Compound, Space group, System, Method, Result
BNbC₂, P6₃mc, -, PET-OMat-S (machine-learned potential), lowest zone-center optical phonon frequency (negative if imaginary) -128.2 1/cm
NbPI, P6̄m2, +1% biaxial strain parallel to (0001), LDA, DOS within ~0.2 eV of EF 1.059 states/eV per atom